First-principles data

a free-standing (101) film of 8 cation layers cut from tetragonal (P42/nmc) Hf0.5Zr0.5O2, indexed on a 3.6 × 3.6 × 5.2 Å cell, Hf and Zr in alternate planes, with 4 H2O taken up on each face per 45 Å² cell by r2SCAN+rVV10 (remark: not checked against measurements; sensitive to the arrangement of H; the k-mesh can miss a band edge) -> electron affinity (from the bulk band edge, mean of both faces) 0.98 eV
free-standing (110) slab of polar orthorhombic (Pca21) HfO2 with 8 cation layers, polarization along c, NH substituted for O on both surfaces, 1 per surface per 36 Å² cell by r2SCAN+rVV10 (remark: not checked against measurements; sensitive to the arrangement of H; the k-mesh can miss a band edge) -> electron affinity (from the bulk band edge, mean of both faces) 1.14 eV
freestanding (111)-oriented monoclinic ZrO2 (P21/c) thin film with a thickness of 5 cation layers, each surface carrying 1 added HCl per 49 Å² by one-shot HSE06 on r2SCAN+rVV10 orbitals and geometries (remark: not checked against measurements; sensitive to the arrangement of H; the k-mesh can miss a band edge) -> electron affinity (from the bulk band edge, mean of both faces) 3.49 eV